DFT results

With MACE-MPA-0 (machine-learned potential), we obtain for TaNb2Au3 in P4/mmm a bulk modulus of 206 GPa.
Calculations on TiVWSi6 in Fmm2 with DFT (PBEsol) yield a bulk modulus of 187 GPa.
Calculations on Ta2Mo3Ni in R-3m with EAM (force field) (remark: doubtful: it relaxed to a cell whose proportions differ from the given one's by over 8%) yield a bulk modulus of 192 GPa.
With DFT (PBEsol), we obtain for SrPH in R3m, #160 a bulk modulus of 41 GPa.
With SevenNet-0 (machine-learned potential), we obtain for CaSr2F6 in Immm, #71 a bulk modulus of 70 GPa.
With PET-MAD-S 1.6 (machine-learned potential), we obtain for Bi2PbK2 in Ibam, #72 a bulk modulus of 13 GPa.
With DFT (PBEsol), we obtain for CuRuHf2 in P4/mmm, #123 a bulk modulus of 170 GPa.
With r2SCAN meta-GGA, we obtain for AlInBSb3 in Cm, #8 a bulk modulus of 60 GPa.
With rev-vdW-DF2, we obtain for PtHfS2Se2 in Cm, #8 (remark: doubtful: the cells may differ in a second way, such as a distortion that only some of them made, so their differences needn't come from the stated change) a bulk modulus of 39 GPa.
Calculations on Ir4ErSr in F-43m, #216 with r2SCAN meta-GGA yield a bulk modulus of 188 GPa.
With PET-OMAD-S (machine-learned potential), we obtain for Sc3S in Cmcm a bulk modulus of 74 GPa.
Calculations on Ca5SrSe6 in C2/m, #12 with PET-OMat-S+D3(BJ) (machine-learned potential) yield a bulk modulus of 49 GPa.
Calculations on BiFe2SbO8 in Immm, #71 with SevenNet-l3i5 (machine-learned potential) (remark: not the ground state) yield a bulk modulus of 162 GPa.
Calculations on PtMgSi in F-43m, #216 with HSE12 yield a bulk modulus of 123 GPa.
With PET-MAD-S 1.6 (machine-learned potential), we obtain for Cs2SI2Cl2Br2 in Fmmm, #69 a bulk modulus of 15 GPa.
With DFT-LDA, we obtain for lime (CaO) a bulk modulus of 129 GPa. Experimentally, it has a bulk modulus of 117 GPa (rock salt, 298 K, adiabatic, pulse ultrasonics).